Calculated properties

HISS run on an O vacancy near the interface of SiO2 on 4H-SiC(1-100), 3.2 Å into the amorphous SiO2 from interface 2, at a site bonded to 2 Si (remark: one site in one model; not converged with the cell's size; the same calculation in HSE06 missed its lab check) finished: ε(+2/0) − E_VBM, 4H-SiC = 0.49 eV